DFT results

r2SCAN, of the electrons alone gives orthorhombic Mg2PN3 [Cmc21, orthorhombic] a RI of 1.993 and an optical anisotropy Δn of 0.028.